compound & symmetry & case & theory & remark & result \\
\hline
SiH4 adsorbed on α-cristobalite SiO2(101) with 4.9 Cl per nm² & - & coverage 0.61 per nm², intact & RPA+rSE@PBEsol//r2SCAN+rVV10 & not checked against measurements & adsorption energy, negative when adsorption is favourable -0.21 eV \\
NbB2 & P6/mmm & Ru migration by the vacancy mechanism, on Nb's site, paired with a vacancy of Nb & r2SCAN & this method missed its lab check; the ideal crystal is unstable in this method; an upper bound; a lower path may be missing & Q at fixed vacancy concentration 4.73 eV \\
dissociation of adsorbed SiHCH2CHCH2 into adsorbed CH2CHCH2 and SiH on the Si-terminated CoSi2(111) surface & - & - & optB88-vdW//rev-vdW-DF2 & not checked against measurements & reaction energy at infinite separation of the adsorbed species 0.11 eV \\
gaseous F3NO⁻ & - & doublet, anion of: trifluoramine oxide & ωB97X-D3(BJ) & - & lowest spin population on an individual fluorine atom from Hirshfeld analysis 0.32; maximum Hirshfeld spin population on a single F atom 0.33 \\
one Pd atom on free-standing monolayer 1T-HfS2 with one S vacancy in the upper face & - & - & HSE06+rVV10 on r2SCAN+rVV10 geometries & the same calculation in r2SCAN+rVV10 missed its lab check & maximum binding energy over all sites, relative to the free atom (positive = bound) 4.90 eV; ETS − E_free atom for penetration through the sheet -2.21 eV; energy relative to an adatom on the pristine sheet at its deepest site -1.64 eV; energy relative to an adatom on the pristine sheet at the transition state for passing through 1.05 eV \\
dysprosium oxide & Ia-3 & Mg(i), with the pure elements as reservoirs & r2SCAN with HSE06 band edges & a lower state may be missing; the guest's 4f shell is frozen; not checked against measurements & defect formation enthalpy with the Fermi energy at midgap -0.19 eV; favored charge state for the Fermi level at the gap center 2 e \\
P42/nmc tetragonal ZrO2 containing 6.25% lanthanum and 6.25% tantalum on the metal sites & - & clamped to the polar phase's (001) plane at 0% biaxial strain, in its own lowest orientation, one quasi-random Zr28La2Ta2O64 cell & LDA & not checked against measurements & calculated electronic band gap (counting any defect levels) 3.81 eV \\
the aqueous cleavage of the Ge-H bond of Ge(GeH3)(OH)2-H (a cluster model of germanium) by HF & - & 3 further explicit waters, etchant at 1 mol/L, associative path & r2SCAN-D4/SMD//B3LYP-D4 & this method missed its lab check; in ωB97M-V/SMD it lies below a neighboring minimum, so is no barrier from that side & Gibbs free energy of the first transition state (Ge-F bond formation and 2 H transfers) relative to the separated reactants at 25 °C 44.5 kJ/mol \\
Ni2AuSn4 intermetallic & R-3m & r2SCAN structure & LAK & - & specific Sharvin conductance, (0001) plane 0.369 ×10¹⁵ S/m²; specific Sharvin conductance, (10-10) plane 0.623 ×10¹⁵ S/m²; specific Sharvin conductance, (11-20) plane 0.602 ×10¹⁵ S/m²; specific Sharvin conductance, (10-11) plane 0.621 ×10¹⁵ S/m² \\
amorphous HfO2 with 6.7×10¹⁴ OH/cm² & - & reaction [C4H10O3P]H* + Hf(OtBu)4 → [C4H10O3P]Hf(OtBu)3* + tBuOH (Hf(OtBu)4 = tetrakis(tert-butoxo)hafnium) at a full inhibitor layer of butylphosphonic acid (bound by BuPO3H2 + OH* → PC4H10O3* + H2O; 3.3 per nm²), 1.19 nm² cell & optB88-vdW//r2SCAN+rVV10 & not checked against measurements; one patch of a glass that a learned potential made & transition-state level, with the zero of energy at the separated reactants -0.04 eV; final-state energy with products adsorbed, relative to reactants at infinite separation -0.23 eV; overall reaction energy, separated reactants to separated products 0.29 eV \\
V3Co & Pm-3n & r2SCAN structure & PBEsol & - & ⟨vF⟩ 3.11 ×10⁵ m/s \\
second transition state in the aqueous cleavage of the Si-N bond of Si(NH2)2F-NHSiH3 (a cluster model of silicon nitride) by acid hydrolysis with H3O⁺ & - & 3 further explicit waters, etchant at 1 mol/L, associative path; at this point: H transfer & ωB97M-V/SMD//B3LYP-D4 & - & Wiberg bond order (WBO) of the silicon–nitrogen bond to the leaving group 0.72; central Si atomic charge (IAO) 1.81 e; IAO charge on the leaving N -1.17 e \\
single W adatom on a 1-ML pseudomorphic W film on Ru(0001) & - & - & transition-state theory on RPBE with r2SCAN+rVV10's prefactor & not checked against measurements; the added element's arrangement is assumed & k_hop per path along the easiest direction (T = 25 °C) 1.4e+08 s⁻¹; k_hop per path along the easiest direction (T = 100 °C) 9.9e+08 s⁻¹; k_hop per path along the easiest direction (T = 250 °C) 9.4e+09 s⁻¹; k_hop per path along the easiest direction (T = 400 °C) 3.2e+10 s⁻¹ \\
isolated system of one neutral krypton atom and one neutral indium atom & - & lowest electronic state found, head-on collision, by centre-of-mass energy & scalar-relativistic Hartree-Fock & not checked against measurements & apsis of the collision at 1000 eV 0.677 angstrom; apsis of the collision at 3000 eV 0.4763 angstrom \\
cassiterite (tin dioxide) & - & Fe(Sn), charge -1, spin 5/2, about D2h symmetry, nucleus: Sn with 6 O at 2.06 to 2.07 Å, 5.86 Å from the atom with the most spin, mean of 4 alike & r2SCAN on HSE06 geometries & the isotropic part lacks core polarization & isotropic ¹¹⁹Sn hyperfine coupling constant A_iso 0.80 MHz; axial component b of the tin-119 hyperfine tensor (A∥ = A_iso + 2b) -0.14 MHz \\
IGZO & P2/m & Al(Ga)-N(O), Ga and Zn ordered in rows, charge +2, spin 1/2, on the O site with 2 Ga and 2 Zn at a mean 1.99 Å, about Cs symmetry & r2SCAN on HSE06 geometries & - & total aluminum spin population 0.00 electrons; total gallium spin population 0.00 electrons; total indium spin population 0.00 electrons; total nitrogen spin population 0.50 electrons; total oxygen spin population 0.42 electrons; total zinc spin population 0.08 electrons \\
formation of [AlCl]⁻ together with rearranged [NiPr2]⁺ by electron impact on AlCl(NiPr2)(g) & - & - & r2SCAN-D4//ωB97X-D3(BJ) & not checked against measurements & minimum energy thermochemically required for the reaction at 0 K 6.89 eV \\
adsorbate reaction BCl* + H* ⟶ HCl* + B* on the (110) surface of tungsten & - & - & r2SCAN+rVV10//rev-vdW-DF2 & not checked against measurements & reaction energy at infinite separation of the adsorbed species 1.87 eV \\
CCCC(a) → CCC(a) + C(a) on the iridium (211) surface & - & - & optB88-vdW//rev-vdW-DF2 & the same calculation in rev-vdW-DF2 missed its lab check & reaction barrier measured from the adsorbed reactant 1.13 eV \\
gas-phase formation of the bare Ir⁺ ion via e⁻ + Ir(OAc) → Ir⁺ + OAc + 2e⁻ & - & - & r2SCAN-D4//ωB97X-D3(BJ) & not checked against measurements; a ground state's spin is unsure & minimum energy thermochemically required for the reaction at 0 K 11.82 eV \\
gas-phase electron-impact dissociative ionization e + CH2I2 → CH2I⁺ + I + 2e & - & - & B2GP-PLYP-D3(BJ)//ωB97X-D3(BJ) & this method's mean absolute error is over its lab check's limit & minimum energy thermochemically required for the reaction at 0 K 10.42 eV \\
Mo-doped β-Ga2O3 (C2/m, 1.67% of Ga sites substituted, 6.3×10²⁰ cm⁻³) & - & periodic array of neutral dopants, site beside 6 O, at the undoped r2SCAN lattice, no spin-orbit coupling & r2SCAN & not checked against measurements & magnetic moment per dopant atom 3 μ_B; local magnetic moment of Mo 2.51 μ_B; magnetic moment μNN on the neighbors of Mo 0.12 μ_B \\
Mo native oxide (a-MoO3 model, OH density 4.1 nm⁻²) versus a-SiO2 (OH density 4.1 nm⁻²) & - & initial uptake of tetrakis(ethylmethylamido)hafnium with no inhibitor, precursor at 10 Pa & transition-state theory on rev-vdW-DF2//r2SCAN+rVV10 (no better than guessing on published processes) & this method missed its lab check on sticking probabilities; first steps on ideal surfaces, not a film's selectivity; one patch of a glass that a learned potential made; the slab has a lower form; this approach missed its lab check on selectivity; uptake on SiO2 may be too high; uptake on oxidised Mo may be too high & base-10 logarithm of the oxidized-Mo-to-SiO2 uptake rate ratio at 150 °C 0.0; base-10 logarithm of the oxidized-Mo-to-SiO2 uptake rate ratio at 250 °C 0.0; base-10 logarithm of the oxidized-Mo-to-SiO2 uptake rate ratio at 350 °C 0.0 \\
the gas-phase reaction Ru(Me-amd)3 → Ru(Me-amd)2 + Me-amd & - & Me-amd: N,N'-dimethylacetamidinato & ωB97M-V//PBE0-D3(BJ) & not checked against measurements & DH_298 (bond dissociation enthalpy) 263.9 kJ/mol; free energy change ΔG for the reaction at 298 K, 1 bar 203 kJ/mol; free energy change ΔG for the reaction at 500 K, 1 bar 158 kJ/mol; free energy change ΔG for the reaction at 700 K, 1 bar 112 kJ/mol \\
C & Fd-3m & Al on C's site next to O on C's site, in its lowest form at each charge & HSE06 & - & (0/−) defect level above the top of the valence band 2.96 eV; shift per unit pressure of the (0/-1) defect level measured from the valence band edge, ET − EV -2 meV/GPa; pressure derivative of the (0/-1) level depth below the conduction-band minimum 7 meV/GPa \\
zircon (ZrSiO4) & - & v(Zr), charge +1, spin 1/2, about C1 symmetry, nucleus: Zr with 8 O at 2.00 to 2.38 Å, 2.38 Å from the atom with the most spin & DD-PBE0 on HSE06 geometries & the state is in doubt; the isotropic part lacks core polarization & anisotropic component (A∥ − A_iso)/2 of the ⁹¹Zr hyperfine tensor 0.32 MHz \\
β-Ga2O3 & C2/m & Ge on Ga's site, charge +1, on the Ga site with 4 O at 1.84 to 1.87 Å, atom: O with 1 Ge at 1.78 Å and 3 Ga at 2.06 to 2.18 Å, 1.8 Å from the defect & PBEsol ΔSCF on r2SCAN geometries & such values missed their lab check & ΔEB(O 1s) relative to the same site in the perfect lattice 0.77 eV; O 1s core-level binding energy shift relative to the average over O sites in the perfect crystal 0.88 eV \\
gaseous MoOF & - & name: fluorooxomolybdenum & binary-encounter-Bethe (BEB) theory on Hartree-Fock orbitals with an ωB97M-V threshold & not checked against measurements; Hartree-Fock's electronic state may differ from DFT's & total ionization cross section at an incident electron energy of 70 eV 6.30 Å²; total ionization cross section at an incident electron energy of 100 eV 6.47 Å²; total ionization cross section at an incident electron energy of 200 eV 5.62 Å²; total ionization cross section at an incident electron energy of 500 eV 3.56 Å²; total ionization cross section at an incident electron energy of 1000 eV 2.23 Å² \\
Cl-covered Si(001)-2×1, strained by −1.5% in its plane & - & reaction H2(g) + Cl* → H* + HCl(g) (exchange with a surface group; the two bonds swap partners) at a surface Si atom, 2.29 nm² cell & transition-state theory on ωB97M-V//r2SCAN+rVV10 & not checked against measurements & log10 of the rate in s⁻¹ per unoccupied site for gas-phase reactant at 1 Torr crossing the barrier at 400 °C -11.8; log10 of the rate in s⁻¹ per unoccupied site for gas-phase reactant at 1 Torr crossing the barrier at 600 °C -8.1; log10 of the rate in s⁻¹ per unoccupied site for gas-phase reactant at 1 Torr crossing the barrier at 800 °C -5.8; log10 of the rate in s⁻¹ per unoccupied site for gas-phase reactant at 1 Torr crossing the barrier at 1000 °C -4.2 \\
gas-phase ligand exchange Ru(CH3)Cp(CO)2 + SiH2Cl2 → RuCpCl(CO)2 + SiH2ClCH3 & - & - & ωB97M-V//ωB97X-D3(BJ) & not checked against measurements & H(products) − H(reactants) at 298 K -15.8 kJ/mol; reaction Gibbs free energy (T = 100 °C, p = 1 bar) -19.3 kJ/mol; reaction Gibbs free energy (T = 200 °C, p = 1 bar) -20.1 kJ/mol; reaction Gibbs free energy (T = 300 °C, p = 1 bar) -20.8 kJ/mol; reaction Gibbs free energy (T = 400 °C, p = 1 bar) -21.6 kJ/mol \\
amorphous mixed oxide of indium, gallium and zinc in the atomic proportions 5:1:6 & - & O atom (bonded to 2 In and 1 Zn at 1.91 to 2.09 Å), defect-free, quenched sample 2 & HSE06 on r2SCAN geometries & such values missed their lab check; a learned potential made the glass & oxygen-17 quadrupolar coupling C_Q 3.89 MHz \\
the reaction CH2OH* → CHOH* + H* on Ni-terminated δ-Ni2Si(100) (axes b < a < c) & - & - & RPBE//rev-vdW-DF2 & not checked against measurements & reaction energy at infinite separation of the adsorbed species 0.24 eV \\